Calculated properties

MoReS2Te2 [Imm2], nitrogen atom occupying a sulfur lattice site (N_S) (next to 2 Mo and 1 Re), 1 in 8 by DFT-r2SCAN => unit-cell edge length a 7.053 Å, b 7.357 Å, unit-cell parameter c 10.19 Å, average bond length at the dopant site (3 nearest neighbors) 1.989 Å, lattice volume change on a per-atom basis -0.703 %
TaNb2N3 [R32], under -1% of biaxial strain in the (0001) plane by DFT-PBEsol => unit-cell edge length a 5.026 Å, unit-cell parameter c 8.608 Å
CoNi3Si8 [Cmmm] by DFT-PBEsol => unit-cell edge length a 7.577 Å, b 10.70 Å, unit-cell parameter c 3.787 Å
anti-ThCr2Si2-type La2BiO2, barium atom occupying a lanthanum lattice site (Ba_La), 1 in 10 by DFT-PBEsol => unit-cell edge length a 4.048 Å, unit-cell parameter c 14.43 Å, average bond length at the dopant site (4 nearest neighbors) 2.586 Å, lattice volume change on a per-atom basis 3.748 %